{"compound": "oxygen vacancy in low-density amorphous InGaZnO₄ (5.53 g/cm³)", "system": "mean over samples, Fermi level at the conduction band minimum, against ½O2", "method": "HSE06 hybrid DFT", "remark": "a learned potential made the glass; not checked against measurements", "formation energy at the most stable site (charge +2) [eV]": 2.50, "formation energy at the most stable site (charge 0) [eV]": 2.46}